BaPd5In2 (Immm) by DFT-r2SCAN => resistivity–mean free path product along the worst axis 27.0 ×10⁻¹⁶ Ω m²
monoclinic Nb4Ti2C3Sb3 (C2/c) by DFT-r2SCAN => resistivity–mean free path product along the worst axis 21.9 ×10⁻¹⁶ Ω m²